* Mg2AsI6Br in P-1: r2SCAN with independent particles and HSE06's gap νd 8.4, spread of the absorption onset energy E_onset between polarisations 0.17 eV, ε∞ (IPA) 4.88, theoretical maximum solar cell efficiency for a film 500 nm thick 2.1 %, absorption coefficient at 589 nm 0.00 per μm
* La7Mg2N8 in P63/mmc: r2SCAN meta-GGA calculated energy gap 0.00 eV
* In2Ga3O6N in R3m, temperature: 300: Boltzmann equation in PBEsol average lattice thermal conductivity at 300 K from the Boltzmann transport equation (PBEsol) 18.80 W m⁻¹ K⁻¹, lowest directional κL at 300 K from the PBEsol phonon Boltzmann transport equation 13.39 W m⁻¹ K⁻¹, ratio of highest to lowest directional lattice thermal conductivity at 300 K from the Boltzmann transport equation with PBEsol 1.61, phonon ⟨Γ/ω⟩ at 300 K (PBEsol, BTE) 1.44 %, fraction of lattice thermal conductivity due to wave-like tunneling at 300 K from the Boltzmann transport equation with PBEsol 1.54 %
* TiNbN2 in P63/mmc: r2SCAN meta-GGA calculated energy gap 0.00 eV
* antiperovskite Sc3InN in Pm-3m: r2SCAN meta-GGA enthalpy of formation -1.27 eV atom⁻¹
* CaCuO2 in P4/mmm: r2SCAN+U+rVV10 enthalpy of formation -2.06 eV atom⁻¹
* CdGa4As4S in R3m: r2SCAN meta-GGA enthalpy of formation -0.52 eV atom⁻¹
* MgGe2As2Se2 in R-3m, wavelength: 850, thickness: 1500, diameter: 30, bias: 3, gap: HSE06, bands: hse06: a photodiode's simulation (drift-diffusion, with HSE06's gap and carriers and r2SCAN+rVV10's spectrum) photodiode 3 dB bandwidth 19.95 GHz, QE (λ = 850 nm) 88 %, product of 3 dB bandwidth and QE 17.65 GHz, J_sat 2695.6 A/cm²